DFT results

[r²SCAN] Sr2La2Sc2O7S (space group #65), (001) slab: γ_surf = 0.59 J/m^2
[r²SCAN] Hf2MnAl3 (space group #166), (10-11) slab: γ_surf = 1.87 J/m^2
[r²SCAN] NbGaAl2 (space group #119), (110) slab: γ_surf = 1.86 J/m^2
[r²SCAN+rVV10] PtTl (space group #191), (10-10) slab: γ_surf = 1.12 J/m^2